Calculated properties

HISS predicts that BaGe2Ni in Cmcm, orthorhombic (in the BaNiSn2 lattice) has a near-Fermi-level density of states (DOS, window half-width ≈ 0.2 eV) of 0.440 states/eV per atom.
LDA gives NiZn7 in Fm-3m, cubic a near-Fermi-level density of states (DOS, window half-width ≈ 0.2 eV) of 0.271 states/eV per atom.
SOGGA gives RuSi in P21/c, monoclinic (in the FeSi lattice) a near-Fermi-level density of states (DOS, window half-width ≈ 0.2 eV) of 0.407 states/eV per atom.
HSE06 gives ZrPo in P63/mmc (+1% uniaxial strain along [1-100]) a near-Fermi-level density of states (DOS, window half-width ≈ 0.2 eV) of 0.272 states/eV per atom, an E_strain of 0.423 meV per atom and a stress along the uniaxial loading direction (positive for tension) of 0.681 GPa.
PBEsol predicts that Co2TaV in P21/m, monoclinic (under an applied pressure of 8 GPa) has a near-Fermi-level density of states (DOS, window half-width ≈ 0.2 eV) of 0.793 states/eV per atom.
HSE06 predicts that Pd7Ti in Fm-3m, cubic (under an applied pressure of 3 GPa) has a near-Fermi-level density of states (DOS, window half-width ≈ 0.2 eV) of 0.458 states/eV per atom.
MGGAC gives AgGaTe2 in P3m1 a near-Fermi-level density of states (DOS, window half-width ≈ 0.2 eV) of 0.259 states/eV per atom and a Fermi-surface average of vF of 3.695 10⁵ m/s.
OFR2 gives A15 Nb3Si in Pm-3n (-1.5% biaxial strain in the (001) plane) a near-Fermi-level density of states (DOS, window half-width ≈ 0.2 eV) of 1.207 states/eV per atom and a half-trace of the in-plane stress tensor (compression negative) of -5.435 GPa.
r2SCAN gives Ca5Tl4Sn in P4/mmm a near-Fermi-level density of states (DOS, window half-width ≈ 0.2 eV) of 0.478 states/eV per atom.
PBEsol gives Fe2Ni3Pt5 in C2/m, monoclinic a near-Fermi-level density of states (DOS, window half-width ≈ 0.2 eV) of 0.983 states/eV per atom, a spin polarisation near the Fermi level of -38.26 % and a largest atomic spin magnetic moment of 3.001 Bohr magnetons.
r2SCAN gives Cu2In2SbSn in R3m, rhombohedral (in the Au2In2SnSb lattice) (remark: doubtful) a near-Fermi-level density of states (DOS, window half-width ≈ 0.2 eV) of 0.375 states/eV per atom.
WC gives Al2Cu in P-3m1, trigonal a near-Fermi-level density of states (DOS, window half-width ≈ 0.2 eV) of 0.309 states/eV per atom.
MS-PBEl gives Ba2SSeTe2Ti in Immm, orthorhombic (in the Ba2ZrSTe2Se lattice) a near-Fermi-level density of states (DOS, window half-width ≈ 0.2 eV) of 0.172 states/eV per atom.
LDA predicts that AgCd6Sn in P4/mmm, tetragonal (remark: doubtful) has a near-Fermi-level density of states (DOS, window half-width ≈ 0.2 eV) of 0.326 states/eV per atom.
PBEsol gives CoNi3Cu2 in P3m1 (+1.2% uniaxial strain along [11-20]) a near-Fermi-level density of states (DOS, window half-width ≈ 0.2 eV) of 0.984 states/eV per atom, a spin polarisation near the Fermi level of -62.36 %, a largest atomic spin magnetic moment of 1.668 Bohr magnetons, an E_strain of 1.176 meV per atom and a stress along the uniaxial loading direction (positive for tension) of 2.901 GPa.
r2SCAN predicts that Pb2SiC in R3m (at 0.5 GPa) has a near-Fermi-level density of states (DOS, window half-width ≈ 0.2 eV) of 0.283 states/eV per atom.
LDA predicts that Au3V in Pm-3m, cubic (in the VPt3 lattice) has a near-Fermi-level density of states (DOS, window half-width ≈ 0.2 eV) of 0.973 states/eV per atom, a Fermi-surface average of vF of 2.395 10⁵ m/s, a spin polarisation near the Fermi level of 22.54 %, a second-order elastic constant C12 of 332.8 GPa, a second-order elastic constant C44 of 65.94 GPa and a largest atomic spin magnetic moment of 2.329 Bohr magnetons.
WC predicts that ScAuSn in P-62m has a near-Fermi-level density of states (DOS, window half-width ≈ 0.2 eV) of 0.560 states/eV per atom.
WC predicts that Mg5Zr4 in I4/mmm (+1% biaxial strain in the (110) plane) has a near-Fermi-level density of states (DOS, window half-width ≈ 0.2 eV) of 0.723 states/eV per atom.
HSE12s predicts that CoTeY3 in P21/m, monoclinic (sheared by +3% between the [010] and [100] axes) (remark: doubtful: the cells may differ in a second way, such as a distortion that only some of them made, so their differences needn't come from the stated change) has a near-Fermi-level density of states (DOS, window half-width ≈ 0.2 eV) of 0.432 states/eV per atom, an E_strain of -6.602 meV per atom and a tangential stress of 0.445 GPa.
LDA predicts that FeRhTi4 in P4/mmm, tetragonal has a near-Fermi-level density of states (DOS, window half-width ≈ 0.2 eV) of 0.867 states/eV per atom.
AM05 gives gamma''-NbNi3 (-1.5% (001) biaxial strain) a near-Fermi-level density of states (DOS, window half-width ≈ 0.2 eV) of 0.411 states/eV per atom and a Fermi-surface average of vF of 4.061 10⁵ m/s.
PBEsol predicts that TiPt3Al5 in Imm2 (+3% uniaxial strain along [100]) has a near-Fermi-level density of states (DOS, window half-width ≈ 0.2 eV) of 0.565 states/eV per atom, an E_strain of 7.096 meV per atom and a stress along the uniaxial loading direction (positive for tension) of 4.746 GPa.
optB88-vdW gives BaAg2MnS4 in I222 (+0.75% shear strain between [001] and [100]) a near-Fermi-level density of states (DOS, window half-width ≈ 0.2 eV) of 0.371 states/eV per atom, a spin polarisation near the Fermi level of 87.32 % and a largest atomic spin magnetic moment of 2.942 Bohr magnetons.
r2SCAN gives NbSe3Sr in Pm-3m, cubic a near-Fermi-level density of states (DOS, window half-width ≈ 0.2 eV) of 0.336 states/eV per atom.
HSE06 predicts that In3Rh4Sc in R-3m, rhombohedral (sheared by +2.25% between the [1-100] and [0001] axes) (remark: doubtful: the average over energy may be far from the value at the Fermi level itself, and can even change the other way) has a near-Fermi-level density of states (DOS, window half-width ≈ 0.2 eV) of 0.301 states/eV per atom.
LDA (VWN) gives IrSnS4 in P2/m a near-Fermi-level density of states (DOS, window half-width ≈ 0.2 eV) of 0.470 states/eV per atom.
r2SCAN predicts that Ga3Ir2RuSc3 in P-62m, hexagonal (remark: doubtful) has a near-Fermi-level density of states (DOS, window half-width ≈ 0.2 eV) of 0.740 states/eV per atom.
MS-B86bl predicts that CrRh5 in P4/mmm, tetragonal (uniaxial [100] strain of +1.2%) has a near-Fermi-level density of states (DOS, window half-width ≈ 0.2 eV) of 1.065 states/eV per atom, an E_strain of 2.613 meV per atom and a stress along the uniaxial loading direction (positive for tension) of 5.523 GPa.
HSE12s gives CoFe2MnNi in Fmm2, orthorhombic (uniaxial [010] strain of +2%) a near-Fermi-level density of states (DOS, window half-width ≈ 0.2 eV) of 0.271 states/eV per atom, a spin polarisation near the Fermi level of -19.20 % and a largest atomic spin magnetic moment of 3.744 Bohr magnetons.
TM predicts that In2MgN4Sn in Pmm2, orthorhombic has a near-Fermi-level density of states (DOS, window half-width ≈ 0.2 eV) of 0.037 states/eV per atom.
HSE06 predicts that CCaRu in P4/nmm, tetragonal (under an applied pressure of 6 GPa) has a near-Fermi-level density of states (DOS, window half-width ≈ 0.2 eV) of 0.253 states/eV per atom.